{"formula": "Bi2La4O9", "sg": "P1", "xc": "r²SCAN", "r.m.s. amplitude of vibration of lanthanum parallel to the a axis at 298 K [Å]": 0.088, "square root of the b-axis mean-square displacement of La at 298 K [Å]": 0.084, "r.m.s. amplitude of thermal vibration of La along the c-axis at T = 298 K [Å]": 0.087, "r.m.s. amplitude of vibration of bismuth parallel to the a axis at 298 K [Å]": 0.099, "square root of the b-axis mean-square displacement of Bi at 298 K [Å]": 0.093, "r.m.s. amplitude of thermal vibration of Bi along the c-axis at T = 298 K [Å]": 0.099}
{"formula": "Sr2OsN4", "sg": "P21/m", "case": "189Os Mössbauer spectrum", "xc": "r²SCAN", "Os quadrupole coupling constant [mm/s]": 4.81, "electric field gradient V_zz at Os [×10²¹ V/m²]": 6.75, "quadrupole asymmetry parameter for osmium": 0.88}
{"formula": "In3HgBa", "sg": "I4mm", "xc": "r²SCAN", "electric field gradient V_zz at Hg [×10²¹ V/m²]": -7.10, "quadrupole asymmetry parameter for mercury": 0.00}
{"formula": "ThBaBr6", "sg": "Pmma", "case": "conduction-band electrons", "xc": "HSE06 + spin-orbit coupling", "(PF/τ)_max (300 K) [×10¹⁰ W/(m K² s)]": 2.9}